{"formula": "bismuth zinc tantalum oxide (Bi3Zn2Ta3O14)", "sg": "R-3m", "xc": "r2SCAN shifted to the HSE06 gap", "n⊥c (λ = 589 nm)": 2.42, "n (E ∥ c, λ = 589 nm)": 2.51}
{"formula": "LaBiCu2O2Se2", "sg": "P4mm", "xc": "r2SCAN shifted to the HSE06 gap", "n⊥c (λ = 589 nm)": 3.26, "n (E ∥ c, λ = 589 nm)": 3.24}
{"formula": "barium hafnium sulfide (BaHfS3)", "sg": "P4/mbm", "xc": "r2SCAN shifted to the HSE06 gap", "n⊥c (λ = 589 nm)": 3.24, "n (E ∥ c, λ = 589 nm)": 3.19}
{"formula": "monazite-type LaCrO4", "xc": "r2SCAN+U shifted to the HSE06 gap", "refractive index nb at 589 nm": 2.18, "index of refraction at 589 nm almost perpendicular to the ab-plane": 2.24, "refractive index at 589 nm for light polarized at 6° to a": 2.36}
{"formula": "CeZnB5O10", "sg": "P21/c", "xc": "r2SCAN+U shifted to the HSE06 gap", "refractive index at 589 nm for light polarized at 11° to a": 1.69, "refractive index nb at 589 nm": 1.72, "refractive index at 589 nm at 53° to the c axis": 1.72}
{"formula": "Zr2ON2", "sg": "Cm", "xc": "r2SCAN shifted to the HSE06 gap", "refractive index at 589 nm for light polarized at 4° to a": 2.73, "refractive index nb at 589 nm": 2.85, "index of refraction at 589 nm almost perpendicular to the ab-plane": 2.90}
{"formula": "C9H16ClNO5", "sg": "P-1", "xc": "r2SCAN+rVV10 shifted to the HSE06 gap", "refractive index at 589 nm at 58° to the c axis": 1.58, "refractive index at 589 nm for light polarized at 40° to a": 1.75, "refractive index at 589 nm at 32° to the c axis": 1.77}
{"formula": "KAg2AsSe3S", "sg": "Cm", "xc": "r2SCAN+rVV10 shifted to the HSE06 gap", "refractive index at 589 nm for light polarized at 8° to a": 2.99, "index of refraction at 589 nm almost perpendicular to the ab-plane": 3.15, "refractive index nb at 589 nm": 3.62}
{"formula": "Rb2U2HfSe6", "sg": "C2/m", "xc": "r2SCAN+rVV10 shifted to the HSE06 gap", "589 nm refractive index along an indicatrix axis inclined at 26° to b": 1.29, "refractive index at 589 nm for light polarized at 25° to a": 1.53, "index of refraction at 589 nm almost perpendicular to the ab-plane": 2.31}
{"formula": "calcium bismuth gallium oxide (CaBiGaO4)", "sg": "Cmcm", "xc": "r2SCAN shifted to the HSE06 gap", "RI at 589 nm (along a)": 2.12, "refractive index nb at 589 nm": 2.22, "n (E ∥ c, λ = 589 nm)": 2.26}
{"formula": "lithium gadolinium osmium oxide (Li4GdOsO6)", "sg": "C2", "xc": "r2SCAN shifted to the HSE06 gap", "n(589 nm, E ⊥ ab)": 2.07, "RI at 589 nm (along a)": 2.13, "refractive index nb at 589 nm": 2.15}
{"formula": "potassium yttrium gallium chloride (K2YGaCl6)", "sg": "R3", "xc": "r2SCAN+rVV10 shifted to the HSE06 gap", "n⊥c (λ = 589 nm)": 1.78, "n (E ∥ c, λ = 589 nm)": 1.76}
{"formula": "lithium neodymium iron oxide (LiNd2FeO6)", "sg": "R-3", "xc": "r2SCAN+U shifted to the HSE06 gap", "n⊥c (λ = 589 nm)": 2.73, "n (E ∥ c, λ = 589 nm)": 2.72}
{"formula": "radium titanium tantalum oxide (Ra3TiTa2O9)", "sg": "P-1", "xc": "r2SCAN+U shifted to the HSE06 gap", "refractive index at 589 nm at 14° to the c axis": 0.99, "refractive index at 589 nm for light polarized at 32° to a": 1.57, "refractive index nb at 589 nm": 1.78}
{"formula": "Rb3TaTe2S2", "sg": "Fmm2", "xc": "r2SCAN+rVV10 shifted to the HSE06 gap", "RI at 589 nm (along a)": 2.19, "refractive index nb at 589 nm": 2.47, "n (E ∥ c, λ = 589 nm)": 2.27}
{"formula": "silver gallium chloride (Ag5GaCl8)", "sg": "I-4", "xc": "r2SCAN+rVV10 shifted to the HSE06 gap", "n⊥c (λ = 589 nm)": 1.87, "n (E ∥ c, λ = 589 nm)": 1.88}
{"formula": "RbSO2Br", "sg": "Pmmn", "xc": "r2SCAN+rVV10 shifted to the HSE06 gap", "RI at 589 nm (along a)": 2.98, "refractive index nb at 589 nm": 1.77, "n (E ∥ c, λ = 589 nm)": 1.75}
{"formula": "C22H24N4NiO8", "sg": "P-1", "xc": "r2SCAN+rVV10 shifted to the HSE06 gap", "refractive index at 589 nm for light polarized at 9° to a": 1.60, "refractive index at 589 nm at 25° to the c axis": 1.87, "589 nm refractive index along an indicatrix axis inclined at 25° to b": 1.99}
{"formula": "La3SbO4Cl4", "sg": "Pmm2", "xc": "r2SCAN shifted to the HSE06 gap", "RI at 589 nm (along a)": 2.10, "refractive index nb at 589 nm": 2.09, "n (E ∥ c, λ = 589 nm)": 2.03}
{"formula": "rubidium sodium nickel fluoride (Rb2NaNiF6)", "sg": "I4/mmm", "xc": "r2SCAN+U shifted to the HSE06 gap", "n⊥c (λ = 589 nm)": 1.53, "n (E ∥ c, λ = 589 nm)": 1.59}
{"formula": "C8H14N4OS", "sg": "P-1", "xc": "r2SCAN+rVV10 shifted to the HSE06 gap", "589 nm refractive index along an indicatrix axis inclined at 28° to b": 1.56, "refractive index at 589 nm for light polarized at 28° to a": 1.78, "refractive index at 589 nm at 43° to the c axis": 1.96}
{"formula": "TlY2F7", "sg": "Cmmm", "xc": "r2SCAN shifted to the HSE06 gap", "RI at 589 nm (along a)": 1.57, "refractive index nb at 589 nm": 1.58, "n (E ∥ c, λ = 589 nm)": 1.57}
{"formula": "francium copper gallium fluoride (FrCuGaF6)", "sg": "Imma", "xc": "r2SCAN shifted to the HSE06 gap", "RI at 589 nm (along a)": 1.53, "refractive index nb at 589 nm": 1.48, "n (E ∥ c, λ = 589 nm)": 1.49}
{"formula": "RbK2GdCr2O8", "sg": "C2", "xc": "r2SCAN+U shifted to the HSE06 gap", "principal refractive index at 589 nm (axis close to the bc-plane normal)": 2.06, "refractive index nb at 589 nm": 2.08, "refractive index at 589 nm at 7° to the c axis": 2.16}
{"formula": "C34H20N2O8", "sg": "P-1", "xc": "r2SCAN+rVV10 shifted to the HSE06 gap", "589 nm refractive index along an indicatrix axis inclined at 37° to b": 1.45, "refractive index at 589 nm for light polarized at 19° to a": 2.17, "refractive index at 589 nm at 17° to the c axis": 2.64}
{"formula": "strontium iridium phosphide (SrIr2P2)", "sg": "P3_221", "xc": "r2SCAN shifted to the HSE06 gap", "n⊥c (λ = 589 nm)": 4.09, "n (E ∥ c, λ = 589 nm)": 3.56}
{"formula": "V3O4F2", "sg": "P-1", "xc": "r2SCAN+U shifted to the HSE06 gap", "refractive index at 589 nm for light polarized at 29° to a": 2.57, "589 nm refractive index along an indicatrix axis inclined at 33° to b": 3.17, "refractive index at 589 nm at 22° to the c axis": 3.19}
{"formula": "Y3BiO3", "sg": "C2/m", "xc": "r2SCAN shifted to the HSE06 gap", "refractive index nb at 589 nm": 2.83, "refractive index at 589 nm for light polarized at 14° to a": 3.07, "refractive index at 589 nm at 42° to the c axis": 3.50}
{"formula": "sodium yttrium telluride (NaYTe2)", "sg": "R-3m", "xc": "r2SCAN shifted to the HSE06 gap + spin-orbit coupling", "n⊥c (λ = 589 nm)": 2.96, "n (E ∥ c, λ = 589 nm)": 2.68}
{"formula": "C8H7BF3K", "sg": "Pca2_1", "xc": "r2SCAN+rVV10 shifted to the HSE06 gap", "RI at 589 nm (along a)": 1.62, "refractive index nb at 589 nm": 1.91, "n (E ∥ c, λ = 589 nm)": 1.59}
{"formula": "K3Y(AsO4)2", "sg": "P-3m1", "xc": "r2SCAN shifted to the HSE06 gap", "n⊥c (λ = 589 nm)": 1.67, "n (E ∥ c, λ = 589 nm)": 1.70}
{"formula": "CsPt(SO4)2", "sg": "P-1", "xc": "r2SCAN shifted to the HSE06 gap", "refractive index at 589 nm for light polarized at 54° to a": 1.99, "refractive index at 589 nm for light polarized at 36° to a": 2.56, "refractive index at 589 nm at 14° to the c axis": 2.41}